Simulation summary

GGA-PBE predicts that PtNiSi<sub>2</sub> [Pmn2<sub>1</sub>, No. 31] (-1.6% biaxial strain in the (100) plane) has a lattice constant a of 3.586 Å, a lattice constant b of 5.318 Å, a lattice constant c of 5.751 Å, a density of 9.385 g/cm³, a mean distance to the nearest neighbour of 2.360 Å and a shortest distance from Pt to its first shell of neighbours of 2.353 Å. AM05 gives half-Heusler MgPtSb a density of states within about 0.2 eV of the Fermi level of 0.412 states/eV per atom and a mean Fermi velocity of 8.088 10⁵ m/s.